Simulation summary

| Crystal | Symmetry | Case | Theory | Remark | Result | expt. |
|---|---|---|---|---|---|---|
| C12H12Br4CuN2 | P-1 | at 8 GPa | HSE06+D3(BJ) | doubtful: the cell isn't fully relaxed | density of states within about 0.4 eV of the Fermi energy 0.064 states/eV per atom | - |
| MnRu2Ga intermetallic | R-3m | +1.5% biaxial strain in the (10-10) plane, other dimensions held | DFT (PBEsol) | - | density of states within about 0.4 eV of the Fermi energy 0.505 states/eV per atom; maximum site-projected spin moment 2.600 μ_B; energy relative to the unstrained structure 10.46 meV atom⁻¹; direction-averaged in-plane stress σip (positive for tension) 8.255 GPa | - |
| Ta2NbW5 intermetallic | Amm2 | - | DFT (PBEsol) | - | density of states within about 0.4 eV of the Fermi energy 0.518 states/eV per atom; polycrystalline shear modulus in the Voigt-Reuss-Hill approximation 117.5 GPa; Hill-averaged Young's modulus 308.9 GPa; maximum phonon frequency at Γ (simulation cell) 253.2 cm-1; total-energy difference E − E(ordered I4/mmm) 3.397 meV atom⁻¹; ν_VRH 0.314 | - |
| TaGeNi12Ga2 | I4/mmm | - | MS1 | - | density of states within about 0.4 eV of the Fermi energy 0.705 states/eV per atom | - |
| Nb3Ru5Ir4 | Pmmm | - | DFT (r2SCAN) | - | density of states within about 0.4 eV of the Fermi energy 0.798 states/eV per atom; polycrystalline shear modulus in the Voigt-Reuss-Hill approximation 165.6 GPa; Hill-averaged Young's modulus 421.9 GPa; ν_VRH 0.274; longitudinal wave velocity of the polycrystalline aggregate 6.017 km/s; polycrystalline transverse sound velocity 3.359 km/s | - |
| Ti2Cr2AlC3 MAX phase | - | - | EV93 | - | density of states within about 0.4 eV of the Fermi energy 0.495 states/eV per atom; electron spin polarization in an energy window around EF 29.61 %; maximum site-projected spin moment 1.184 μ_B | - |
| TiIrGe | Pnma | - | LAK | - | density of states within about 0.4 eV of the Fermi energy 0.627 states/eV per atom | - |
| MgYPd4SnPb | C2/m | at 20 GPa | DFT (PBEsol) | - | density of states within about 0.4 eV of the Fermi energy 0.392 states/eV per atom | - |
| V2IrCo intermetallic | R-3m | - | HSE12s | not the ground state | density of states within about 0.4 eV of the Fermi energy 0.502 states/eV per atom; electron spin polarization in an energy window around EF 14.25 %; maximum site-projected spin moment 1.952 μ_B | - |
| Ta4Nb7 intermetallic | P-1 | -1% biaxial strain in the (001) plane | DFT (PBEsol) | - | density of states within about 0.4 eV of the Fermi energy 1.383 states/eV per atom; energy relative to the unstrained structure 2.021 meV atom⁻¹; direction-averaged in-plane stress σip (positive for tension) -1.803 GPa | - |
| CaLaPt2Ni6B2 | P6/mmm | +2% biaxial strain in the (0001) plane, other dimensions held | DFT (r2SCAN) | - | density of states within about 0.4 eV of the Fermi energy 0.455 states/eV per atom; energy relative to the unstrained structure 12.11 meV atom⁻¹; direction-averaged in-plane stress σip (positive for tension) 6.883 GPa | - |
| V10NbW | P2/m | - | BEEF-vdW | - | density of states within about 0.4 eV of the Fermi energy 1.518 states/eV per atom | - |
| Y2FeC (yttrium iron carbide) | Immm | spins ferromagnetic | DFT (LDA) | - | density of states within about 0.4 eV of the Fermi energy 0.922 states/eV per atom; electron spin polarization in an energy window around EF -1.28 %; maximum site-projected spin moment 0.490 μ_B | - |
| Pb3Si13 | R3m | at 2 GPa | WC | - | density of states within about 0.4 eV of the Fermi energy 0.158 states/eV per atom | - |
| Mn6AlGa | P-4m2 | on the lattice of V6AlGa | DFT (r2SCAN) | - | density of states within about 0.4 eV of the Fermi energy 0.718 states/eV per atom; electron spin polarization in an energy window around EF -37.04 %; maximum site-projected spin moment 3.450 μ_B | - |
| La2CoO4 | Cmce | spins ferromagnetic | DFT (r2SCAN) | - | density of states within about 0.4 eV of the Fermi energy 0.182 states/eV per atom; electron spin polarization in an energy window around EF -61.54 %; maximum site-projected spin moment 2.070 μ_B | La2CoO4 (Cmce): ordered moment 2.9 μB (for Co) |
| InBi intermetallic | P2/m | P2/m order with 50% unlike pairs | DFT (r2SCAN) | - | density of states within about 0.4 eV of the Fermi energy 0.447 states/eV per atom | - |
| FePdPt2Ni4 intermetallic | P-4m2 | at 12 GPa | mBEEF | - | density of states within about 0.4 eV of the Fermi energy 0.767 states/eV per atom; electron spin polarization in an energy window around EF -57.29 %; maximum site-projected spin moment 3.177 μ_B | - |
| ordered ZrPtTe1.5Se2.5 | Pm | - | revTPSS | - | density of states within about 0.4 eV of the Fermi energy 0.232 states/eV per atom | - |
| Ag3SnTe4 | Pmn21 | - | hybrid DFT (HSE06) | - | density of states within about 0.4 eV of the Fermi energy 0.398 states/eV per atom | - |
| Sn2VMo2Se10 (tin vanadium molybdenum selenide) | P-3m1 | - | TM | - | density of states within about 0.4 eV of the Fermi energy 0.538 states/eV per atom; electron spin polarization in an energy window around EF 27.34 %; maximum site-projected spin moment 1.416 μ_B | - |
| CaFeNiSi2 (calcium iron nickel silicide) | F222 | - | vdW-DF2 | - | density of states within about 0.4 eV of the Fermi energy 0.565 states/eV per atom | - |
| SnGe5 (tin germanide) | P21/m | - | DFT (PBEsol) | - | density of states within about 0.4 eV of the Fermi energy 0.070 states/eV per atom | - |
| La2Fe4RhB4 (lanthanum iron rhodium boride) | Fmmm | - | AM05 | - | density of states within about 0.4 eV of the Fermi energy 0.746 states/eV per atom; electron spin polarization in an energy window around EF -39.34 %; maximum site-projected spin moment 1.205 μ_B | - |